DFT results

With DFT-r2SCAN, we obtain for Ba₂SnGeO₆ (Fm3̄m) an average electron effective mass of 0.16 m₀.

With r2SCAN+rVV10, we obtain for Sr₄PbSn (P2₁/m) an average electron effective mass of 0.25 m₀.

Calculations on CuInGe2P4 (Pc) with DFT-r2SCAN yield an average electron effective mass of 0.46 m₀.

Calculations on BeBr₂ (Ibam) with r2SCAN+rVV10 yield an average electron effective mass of 0.55 m₀.

Calculations on β-Zr₂N₂S with DFT-r2SCAN yield an average electron effective mass of 0.44 m₀.

With r2SCAN+rVV10, we obtain for Cr(SH)S (R3m) an average electron effective mass of 1.06 m₀.

Calculations on TaSeS₃ (P1̄) with r2SCAN+rVV10 yield an average electron effective mass of 0.68 m₀.

Calculations on TlInSeS (P6₃/mmc) with r2SCAN+rVV10 yield an average electron effective mass of 0.42 m₀.

With DFT-r2SCAN, we obtain for SrMnSbF (P4/nmm) an average electron effective mass of 2.18 m₀.

With DFT-r2SCAN, we obtain for MoTe4I (P-1) an average electron effective mass of 0.41 m₀.

With r2SCAN+D4, we obtain for Li₆BAs₃ (R3̄c) an average electron effective mass of 0.43 m₀.

Calculations on CrSiSe₃ (R3̄) with r2SCAN+rVV10 yield an average electron effective mass of 1.09 m₀.

With DFT-r2SCAN, we obtain for Rb2ZrO3 (Cmc21) an average electron effective mass of 0.48 m₀.

Calculations on CaCdO₂ (R3̄m) with DFT-r2SCAN yield an average electron effective mass of 0.32 m₀.

Calculations on MgHgSe2 (I-42d) with r2SCAN+rVV10 yield an average electron effective mass of 0.15 m₀.

Calculations on K₂SnAs₂S₆ (P3̄) with DFT-r2SCAN yield an average electron effective mass of 0.59 m₀.

With DFT-r2SCAN, we obtain for HgSn(BO₃)₂ (R3̄) an average electron effective mass of 0.45 m₀.

With DFT-r2SCAN, we obtain for ZnTeO₄ (P2/c) an average electron effective mass of 0.28 m₀.

With r2SCAN+D4, we obtain for GaP an average electron effective mass of 0.34 m₀. In experiments on GaP (F-43m), the electron mass is 0.25 m_e (n-type, cyclotron mass, B along [100], pulsed-field cyclotron resonance).

With DFT-r2SCAN, we obtain for spinel MgIn₂S₄ an average electron effective mass of 0.40 m₀.

With r2SCAN+rVV10, we obtain for NaGe₂H₂(OH) (R3̄m) an average electron effective mass of 0.10 m₀.

With r2SCAN+rVV10, we obtain for NaFeSe₂ (I4̄2d) an average electron effective mass of 1.97 m₀.

With DFT-r2SCAN, we obtain for Pb₂HgBr₆ (P1̄) an average electron effective mass of 1.08 m₀.

Calculations on KLi₂Sb (Fm3̄m) with DFT-r2SCAN yield an average electron effective mass of 0.47 m₀.